| Crystal | Space group | System | Theory | Formation energy [eV per atom] |
|---|---|---|---|---|
| Zr₂Be₂Pb | P4/mbm | - | r2SCAN | -0.25 |
| RbCdGeAs₂ | P1̄ | - | r2SCAN | -0.41 |
| Sr2ZnAsN | P4/mmm | - | r2SCAN+rVV10 | -0.87 |
| Pu2ZnBi4 | P-4m2 | - | r2SCAN | -0.48 |
| Cu₃Au₄ | I4/mmm | - | r2SCAN | -0.03 |
| Hf₄O | Pm3̄m | spin-unpolarized | r2SCAN | -1.11 |
| Mg₁₈Zn₁₈OSe₁₇S₁₈ | P3m1 | - | r2SCANh | -1.29 |
| Sc4InN3 | P63/mmc | - | r2SCAN | -1.78 |